Crystal, Space group, Method, Result
monoclinic Hf1 I6 Ti1, C2/m, r2SCAN+U+rVV10, electron occupation of the 5d subshell per hafnium atom 2.7; electron occupation of the 3d subshell per titanium atom 2.7; normalized first moment of the occupied Ti 3d projected density of states about the VBM -1.26 eV; electron occupation of the 5p subshell per iodine atom 5.3; normalized first moment of the occupied I 5p projected density of states about the VBM -2.60 eV
tetragonal Ba4 P1 Sb1, P4/mmm, r2SCAN+rVV10, electron occupation of the 5p subshell per barium atom 6.0; occupied Ba 5p band center relative to the Fermi level -14.62 eV; electron occupation of the 5s subshell per antimony atom 1.8; occupied Sb 5s band center relative to the Fermi level -9.02 eV; electron occupation of the 5p subshell per antimony atom 4.9; occupied Sb 5p band center relative to the Fermi level -2.27 eV
orthorhombic Al2 Ga1 Ni1 Rh2 Ti3, Amm2, r²SCAN, electron occupation of the 3d subshell per titanium atom 2.8; occupied Ti 3d band center relative to the Fermi level -2.10 eV; electron occupation of the 3d subshell per nickel atom 8.9; occupied Ni 3d band center relative to the Fermi level -2.31 eV; electron occupation of the 4d subshell per rhodium atom 8.3; occupied Rh 4d band center relative to the Fermi level -3.28 eV
orthorhombic Co2 Hf1 Sc2, Cmmm, r²SCAN, electron occupation of the 3d subshell per scandium atom 1.9; occupied Sc 3d band center relative to the Fermi level -1.48 eV; electron occupation of the 5d subshell per hafnium atom 3.2; occupied Hf 5d band center relative to the Fermi level -2.69 eV; electron occupation of the 3d subshell per cobalt atom 7.8; occupied Co 3d band center relative to the Fermi level -2.25 eV
orthorhombic In3 Mg1 Sc4, Pmma, r²SCAN, electron occupation of the 3d subshell per scandium atom 1.9; occupied Sc 3d band center relative to the Fermi level -1.27 eV; electron occupation of the 5s subshell per indium atom 1.2; occupied In 5s band center relative to the Fermi level -5.88 eV; electron occupation of the 5p subshell per indium atom 2.7; occupied In 5p band center relative to the Fermi level -2.34 eV
triclinic C12H13BF2O4, P-1, r2SCAN+rVV10, electron occupation of the 2p subshell per oxygen atom 4.4; normalized first moment of the occupied O 2p projected density of states about the VBM -5.05 eV; electron occupation of the 2p subshell per fluorine atom 5.5; normalized first moment of the occupied F 2p projected density of states about the VBM -4.81 eV
Sr4GaGe3, Pmm2, r²SCAN, electron occupation of the 4s subshell per gallium atom 1.4; occupied Ga 4s band center relative to the Fermi level -5.80 eV; electron occupation of the 4p subshell per gallium atom 2.8; occupied Ga 4p band center relative to the Fermi level -1.55 eV; electron occupation of the 4s subshell per germanium atom 1.6; occupied Ge 4s band center relative to the Fermi level -8.21 eV
La2Rh4PtSb3, P-4m2, r²SCAN, electron occupation of the 5d subshell per platinum atom 9.1; occupied Pt 5d band center relative to the Fermi level -2.94 eV; electron occupation of the 5s subshell per antimony atom 1.5; occupied Sb 5s band center relative to the Fermi level -10.28 eV; electron occupation of the 5p subshell per antimony atom 3.3; occupied Sb 5p band center relative to the Fermi level -3.97 eV
tetragonal Ga1 Pd4 Sb3 Sr2, P-4m2, r²SCAN, electron occupation of the 5s subshell per antimony atom 1.6; occupied Sb 5s band center relative to the Fermi level -9.84 eV; electron occupation of the 5p subshell per antimony atom 3.7; occupied Sb 5p band center relative to the Fermi level -3.27 eV
orthorhombic Hf2 Sn1, Pnma, r²SCAN, electron occupation of the 5d subshell per hafnium atom 3.1; occupied Hf 5d band center relative to the Fermi level -1.73 eV; electron occupation of the 5s subshell per tin atom 1.3; occupied Sn 5s band center relative to the Fermi level -8.15 eV; electron occupation of the 5p subshell per tin atom 2.9; occupied Sn 5p band center relative to the Fermi level -3.07 eV
NaBaIrH6, F-43m, r²SCAN, electron occupation of the 5p subshell per barium atom 6.0; normalized first moment of the occupied Ba 5p projected density of states about the VBM -10.93 eV; electron occupation of the 5d subshell per iridium atom 8.2; normalized first moment of the occupied Ir 5d projected density of states about the VBM -1.02 eV; electron occupation of the 1s subshell per hydrogen atom 1.3; normalized first moment of the occupied H 1s projected density of states about the VBM -2.11 eV
Rb2CdSnO4, I-4, r²SCAN, electron occupation of the 4p subshell per rubidium atom 6.0; normalized first moment of the occupied Rb 4p projected density of states about the VBM -9.41 eV; electron occupation of the 4d subshell per cadmium atom 10; normalized first moment of the occupied Cd 4d projected density of states about the VBM -6.19 eV; electron occupation of the 5s subshell per tin atom 0.7; normalized first moment of the occupied Sn 5s projected density of states about the VBM -5.26 eV
cubic Fe2 Hf1 Sb1, Fm-3m, r²SCAN, electron occupation of the 5p subshell per antimony atom 3.5; occupied Sb 5p band center relative to the Fermi level -5.07 eV
RbInBr3, P-3, r2SCAN+rVV10, electron occupation of the 4p subshell per rubidium atom 6.0; normalized first moment of the occupied Rb 4p projected density of states about the VBM -9.45 eV; electron occupation of the 5s subshell per indium atom 1.1; normalized first moment of the occupied In 5s projected density of states about the VBM -4.53 eV; electron occupation of the 5p subshell per indium atom 1.5; electron occupation of the 4p subshell per bromine atom 5.5
cubic perovskite barium germanate, -, r²SCAN, electron occupation of the 5p subshell per barium atom 5.9; occupied Ba 5p band center relative to the Fermi level -9.60 eV; electron occupation of the 4s subshell per germanium atom 0.6; occupied Ge 4s band center relative to the Fermi level -8.02 eV; electron occupation of the 4p subshell per germanium atom 1.0; occupied Ge 4p band center relative to the Fermi level -4.88 eV
monoclinic Ni4 Pt1 Se8, C2/m, r²SCAN, electron occupation of the 3d subshell per nickel atom 8.6; occupied Ni 3d band center relative to the Fermi level -2.62 eV; electron occupation of the 5d subshell per platinum atom 8.7; occupied Pt 5d band center relative to the Fermi level -3.95 eV; electron occupation of the 4p subshell per selenium atom 4.4; occupied Se 4p band center relative to the Fermi level -3.91 eV
Mg2FeV3O11, P-1, r2SCAN+U, electron occupation of the 3d subshell per iron atom 5.6; normalized first moment of the occupied Fe 3d projected density of states about the VBM -5.71 eV; electron occupation of the 3d subshell per vanadium atom 2.9; normalized first moment of the occupied V 3d projected density of states about the VBM -3.31 eV; electron occupation of the 2p subshell per oxygen atom 4.9; normalized first moment of the occupied O 2p projected density of states about the VBM -2.36 eV
monoclinic Eu2 Mo1 O6 Sc1, P2_1/c, r2SCAN+U, electron occupation of the 4d subshell per molybdenum atom 3.7; occupied Mo 4d band center relative to the Fermi level -4.54 eV; electron occupation of the 2p subshell per oxygen atom 4.9; occupied O 2p band center relative to the Fermi level -4.25 eV
orthorhombic Cu1 La2 Si1, Amm2, r²SCAN, electron occupation of the 3p subshell per silicon atom 3.1; occupied Si 3p band center relative to the Fermi level -1.97 eV
triclinic Ba1 Co1 La1 Nb1 O6, P1, r2SCAN+U, electron occupation of the 3d subshell per cobalt atom 7.2; normalized first moment of the occupied Co 3d projected density of states about the VBM -2.56 eV; electron occupation of the 4d subshell per niobium atom 2.6; normalized first moment of the occupied Nb 4d projected density of states about the VBM -4.14 eV; electron occupation of the 2p subshell per oxygen atom 5.0; normalized first moment of the occupied O 2p projected density of states about the VBM -2.69 eV
tetragonal Cr4 Mo5 V1, P4/mmm, r²SCAN, electron occupation of the 3d subshell per vanadium atom 3.9; occupied V 3d band center relative to the Fermi level -1.82 eV; electron occupation of the 4d subshell per molybdenum atom 5.2; occupied Mo 4d band center relative to the Fermi level -2.79 eV; electron occupation of the 3d subshell per chromium atom 5.1; occupied Cr 3d band center relative to the Fermi level -2.22 eV
triclinic Co7 Fe1 Ni2, P-1, r²SCAN, electron occupation of the 3d subshell per iron atom 6.7; occupied Fe 3d band center relative to the Fermi level -3.14 eV; electron occupation of the 3d subshell per cobalt atom 7.8; occupied Co 3d band center relative to the Fermi level -2.89 eV; electron occupation of the 3d subshell per nickel atom 8.8; occupied Ni 3d band center relative to the Fermi level -2.42 eV
cubic Mn7 O12 Y1, Im-3, r2SCAN+U, electron occupation of the 4d subshell per yttrium atom 1.1; occupied Y 4d band center relative to the Fermi level -4.82 eV; electron occupation of the 3d subshell per manganese atom 4.9; occupied Mn 3d band center relative to the Fermi level -4.82 eV; electron occupation of the 2p subshell per oxygen atom 5.1; occupied O 2p band center relative to the Fermi level -4.73 eV
orthorhombic B2 Fe1 Mn1, Pmn2_1, r²SCAN, electron occupation of the 3d subshell per manganese atom 5.8; occupied Mn 3d band center relative to the Fermi level -2.91 eV; electron occupation of the 3d subshell per iron atom 6.7; occupied Fe 3d band center relative to the Fermi level -3.22 eV; electron occupation of the 2p subshell per boron atom 2.7; occupied B 2p band center relative to the Fermi level -5.64 eV